DFT results

With HISS, we obtain for Al on Ga's site next to Fe on Ga's site in wurtzite GaN (P63mc) (net spin 5 μB at charge 0 and 4 μB at charge -1) (remark: such values missed their lab check) a vertical emission energy for radiative electron capture at charge state 0 of 0.70 eV, an E_opt (vertical), electron photoionization to the conduction band from charge -1 of 1.96 eV, a vertical optical emission energy, defect to valence band, charge -1 before capture of 2.10 eV and a vertical photoionisation energy for hole release from charge state 0 of 3.36 eV.
With TASK, we obtain for Ta3B4 (Immm, no. 71) (remark: not checked against measurements) a ρ₀λ product along a (constant mean free path approximation) of 8.91 ×10⁻¹⁶ Ω m², a ρ₀λ product along b (constant mean free path approximation) of 11.2 ×10⁻¹⁶ Ω m², a product of bulk resistivity and electron mean free path for current along c, with constant mean free path of 12.9 ×10⁻¹⁶ Ω m² and a directionally averaged resistivity–mean free path product, constant-λ approximation of 10.7 ×10⁻¹⁶ Ω m².